DFT results

With r2SCAN meta-GGA, we obtain for K2SrCeO4 (space group No. 10) a volume of 17.6 Å³ per atom.
Calculations on CrO(PO4) (space group No. 9) with r²SCAN+U yield a volume of 13.3 Å³ per atom.